{"formula": "NiFeSe4", "sg": "C2/m, #12", "case": "Mn atom occupying a Ni lattice site (MnNi), site fraction 1/6", "xc": "HSE06", "net spin moment of the cell [μB]": 16.4, "largest spin moment on one atom [μB]": 3.708}
{"formula": "Ni4BaO8", "sg": "R-3m, #166", "case": "Sn atom occupying a Ni lattice site (SnNi) (site 1 of 2), site fraction 1/8", "xc": "HSE06", "net spin moment of the cell [μB]": 4}
{"formula": "ZnBe3Te4", "sg": "P-43m, #215", "case": "B atom occupying a Be lattice site (BBe), 8.33% B doping", "xc": "HISS", "net spin moment of the cell [μB]": 1, "largest spin moment on one atom [μB]": 0.281}
{"formula": "Sr2MnGe2O7", "sg": "P-421m", "case": "N substituting for O (site 2 of 3), 1 in 28", "xc": "GGA-PBEsol", "net spin moment of the cell [μB]": 19, "largest spin moment on one atom [μB]": 4.011}
{"formula": "LaF2I", "sg": "R-3m, #166", "case": "neutral F vacancy defect (VF) (6-fold site), periodic cell with 32 atoms", "xc": "LDA", "net spin moment of the cell [μB]": 1, "largest spin moment on one atom [μB]": 0.334}
{"formula": "Cd2Sr3P4", "sg": "C2/m, #12", "case": "Ge atom occupying a P lattice site (GeP) (8-fold site), site fraction 1/16", "xc": "LDA", "remark": "doubtful", "net spin moment of the cell [μB]": 0.350, "largest spin moment on one atom [μB]": 0.031}
{"formula": "MgAcReO6", "sg": "P312", "case": "neutral Re interstitial, 27-atom cell", "xc": "GGA-PBEsol", "net spin moment of the cell [μB]": 0.999, "largest spin moment on one atom [μB]": 0.699}
{"formula": "monoclinic Gd2O3", "sg": "C2/m, #12", "case": "Sc atom occupying a Gd lattice site (ScGd) (site 1 of 3), 8.33% Sc doping", "xc": "r²SCAN", "net spin moment of the cell [μB]": 77, "largest spin moment on one atom [μB]": 6.753}
{"formula": "Hf2GeSiO8", "sg": "Cmm2", "case": "Nb substituting for Hf (site 1 of 2), 1 in 8", "xc": "r²SCAN", "net spin moment of the cell [μB]": 1, "largest spin moment on one atom [μB]": 0.427}
{"formula": "GaIn4ScN6", "sg": "Cm, #8", "case": "neutral In vacancy defect (VIn) (site 3 of 4), periodic cell with 36 atoms", "xc": "r2SCAN+D3(BJ)", "net spin moment of the cell [μB]": 3, "largest spin moment on one atom [μB]": 0.706}
{"formula": "In7P2Sb5", "sg": "Cm", "case": "neutral In vacancy (site 7 of 7), 42-atom cell", "xc": "GGA-PBEsol", "remark": "doubtful: the moment doesn't fit the electron count, so bands are partly filled on this k-mesh", "net spin moment of the cell [μB]": 0.701, "largest spin moment on one atom [μB]": 0.161}
{"formula": "MoNb2TaS8", "sg": "P-6m2, #187", "case": "Sb atom occupying a Ta lattice site (SbTa), site fraction 1/4", "xc": "rVV10", "remark": "doubtful", "net spin moment of the cell [μB]": 2.811}
{"formula": "BiCsO2", "sg": "C2/c, #15", "case": "neutral Bi vacancy defect (VBi), periodic cell with 32 atoms", "xc": "LDA", "net spin moment of the cell [μB]": 1, "largest spin moment on one atom [μB]": 0.271}
{"formula": "Ruddlesden–Popper Sr3Ti2O7", "sg": "I4/mmm", "case": "Lu substituting for Sr (12-fold site), 1 in 6", "xc": "optB88-vdW", "remark": "doubtful", "net spin moment of the cell [μB]": 0.400, "largest spin moment on one atom [μB]": 0.124}
{"formula": "W3VS7Se", "sg": "P3m1", "case": "neutral S vacancy (site 6 of 7), 36-atom cell", "xc": "HISS", "net spin moment of the cell [μB]": 3.149, "largest spin moment on one atom [μB]": 1.197}
{"formula": "LuF3", "sg": "Pm-3m, #221", "case": "O atom occupying a F lattice site (OF), site fraction 1/24", "xc": "r²SCAN", "net spin moment of the cell [μB]": 1, "largest spin moment on one atom [μB]": 0.842}
{"formula": "orthorhombic MgSiN2", "sg": "Pna21", "case": "V substituting for Si, 1 in 8", "xc": "LDA", "net spin moment of the cell [μB]": 1, "largest spin moment on one atom [μB]": 0.885}
{"formula": "Pd8Co", "sg": "I4/mmm, #139", "case": "neutral Pd vacancy defect (VPd) (next to 1 Co and 11 Pd), periodic cell with 27 atoms", "xc": "r²SCAN", "remark": "doubtful", "net spin moment of the cell [μB]": 13.42}
{"formula": "KAg2FeV2O8", "sg": "P-3", "case": "neutral V-on-Ag antisite, 42-atom cell", "xc": "r2SCAN+rVV10", "remark": "not the ground state", "net spin moment of the cell [μB]": 15, "largest spin moment on one atom [μB]": 3.716}
{"formula": "AlFeRuTa", "sg": "F-43m, #216", "case": "neutral Fe vacancy defect (VFe), periodic cell with 32 atoms", "xc": "r²SCAN", "remark": "doubtful: the moment doesn't fit the electron count, so bands are partly filled on this k-mesh", "net spin moment of the cell [μB]": 1.629, "largest spin moment on one atom [μB]": 0.937}
{"formula": "NiMnF6", "sg": "R-3, #148", "case": "neutral Mn-on-Ni antisite (MnNi), periodic cell with 32 atoms", "xc": "r2SCAN+rVV10", "net spin moment of the cell [μB]": 23, "largest spin moment on one atom [μB]": 3.952}
{"formula": "LiRbBr2", "sg": "Immm, #71", "case": "neutral Li vacancy defect (VLi), periodic cell with 40 atoms", "xc": "GGA-PBEsol", "net spin moment of the cell [μB]": 1, "largest spin moment on one atom [μB]": 0.328}
{"formula": "LaAlTa2O8", "sg": "Cm", "case": "F substituting for O (site 4 of 8), 6.25% F", "xc": "r2SCAN+D3(BJ)", "remark": "doubtful", "net spin moment of the cell [μB]": 0.333, "largest spin moment on one atom [μB]": 0.060}
{"formula": "V3Ba2O9", "sg": "P21, #4", "case": "W atom occupying a vanadium lattice site (W_V) (site 2 of 3), site fraction 1/6", "xc": "SCAN+rVV10", "net spin moment of the cell [μB]": 3, "largest spin moment on one atom [μB]": 1.447}